Computed values

gaseous SnMeBr⁺, doublet, cation of: bromo(methyl)tin by ωB97X-D3(BJ) => zero-point energy E_ZP 0.977 eV, lowest harmonic vibrational frequency 51 cm-1, harmonic wavenumber of the highest-frequency mode 3233 cm-1
gaseous Co(CO)(NO)(PH3), name: carbonyl(nitrosyl)(phosphine)cobalt by ωB97X-D3(BJ) => zero-point energy E_ZP 1.159 eV
gaseous PtBr3⁺, singlet, cation of: platinum tribromide by ωB97X-D3(BJ) => zero-point energy E_ZP 0.065 eV
gaseous Al(vinyl)Cl, name: chloro(vinyl)aluminium by ωB97X-D3(BJ) => zero-point energy E_ZP 1.183 eV, lowest harmonic vibrational frequency 99 cm-1, harmonic wavenumber of the highest-frequency mode 3211 cm-1